* Sb2Se3 in Pnma, #62, atomically thin sheet, layer count 2: LDA electron affinity 4.5 eV [experimental value: Sb2Se3 (Pnma): electron affinity = 4.15 eV]